{"compound": "tetragonal Zn2AuMg", "space_group": "I4/mmm", "method": "PET-MAD-S 1.6 (machine-learned potential)", "formation energy [eV/atom]": -0.28}
{"compound": "tetragonal AlMo4Ti5", "space_group": "P4/mmm", "method": "MACE-MPA-0 (machine-learned potential)", "formation energy [eV/atom]": -0.16}
{"compound": "hexagonal Sn2Al3CoY3", "space_group": "P-62m", "method": "MACE-MPA-0 (machine-learned potential)", "formation energy [eV/atom]": -0.61}
{"compound": "Na2SrPbCl6", "space_group": "R3", "method": "rev-vdW-DF2", "remark": "doubtful: it includes the strain energy of another functional's geometry", "formation energy [eV/atom]": -1.96}
{"compound": "Cs4Br2IClF4", "space_group": "Amm2", "method": "r2SCAN meta-GGA", "formation energy [eV/atom]": -2.03}
{"compound": "Y3ZrO", "space_group": "Pm-3m", "method": "OFR2", "formation energy [eV/atom]": -1.12}
{"compound": "tetragonal MoTiSb", "space_group": "I4mm", "method": "MACE-MPA-0 (machine-learned potential)", "formation energy [eV/atom]": -0.20}
{"compound": "orthorhombic In2S2Se", "space_group": "Imm2", "method": "DFT-LDA", "formation energy [eV/atom]": -0.57}
{"compound": "orthorhombic PtScMg", "space_group": "Cmcm", "method": "HSE06 hybrid DFT", "remark": "doubtful: it includes the strain energy of another functional's geometry", "formation energy [eV/atom]": -1.00}
{"compound": "monoclinic NbScO4", "space_group": "C2/m", "method": "HSE06 hybrid DFT", "formation energy [eV/atom]": -3.23}
{"compound": "tetragonal Sn4AgPd", "space_group": "P4/mmm", "method": "WC", "formation energy [eV/atom]": -0.21}
{"compound": "orthorhombic Sc4SeS3Cl4", "space_group": "Fmm2", "method": "r2SCAN+D3(BJ)", "formation energy [eV/atom]": -2.35}
{"compound": "tetragonal AuMn2Ge", "space_group": "P4/mmm", "method": "MS-B86bl", "formation energy [eV/atom]": -0.15}
{"compound": "tetragonal GaZnTiZr", "space_group": "I-4m2", "method": "r2SCAN meta-GGA", "formation energy [eV/atom]": -0.41}
{"compound": "hexagonal CeTeH", "space_group": "P6_3/mmc", "method": "MACE-MPA-0 (machine-learned potential)", "formation energy [eV/atom]": -1.13}
{"compound": "CsK3Au2P2", "space_group": "Pm", "method": "r2SCAN meta-GGA", "formation energy [eV/atom]": -0.58}
{"compound": "monoclinic Al2Au2SeS3", "space_group": "Cm", "method": "r2SCAN meta-GGA", "formation energy [eV/atom]": -0.70}
{"compound": "rhombohedral InYO3", "space_group": "R3c", "method": "r2SCAN meta-GGA", "formation energy [eV/atom]": -2.82}
{"compound": "trigonal Al2InP2Sb", "space_group": "P3m1", "method": "HSE06 hybrid DFT", "remark": "doubtful: it includes the strain energy of another functional's geometry", "formation energy [eV/atom]": -0.37}
{"compound": "SnIn4Te7", "space_group": "P-3m1", "method": "r2SCAN meta-GGA", "remark": "doubtful: it includes the strain energy of another functional's geometry", "formation energy [eV/atom]": -0.35}
{"compound": "tetragonal PdRh3Y4", "space_group": "P4/mmm", "method": "DFT-LDA", "formation energy [eV/atom]": -0.84}
{"compound": "tetragonal Zn2Hg2CaSe5", "space_group": "I-4m2", "method": "rVV10", "formation energy [eV/atom]": -0.64}
{"compound": "trigonal Ag2CaS2", "space_group": "P-3m1", "method": "DFT (PBEsol)", "formation energy [eV/atom]": -0.90}
{"compound": "rhombohedral ZrLaAs2", "space_group": "R-3m", "method": "MACE-MPA-0 (machine-learned potential)", "formation energy [eV/atom]": -1.34}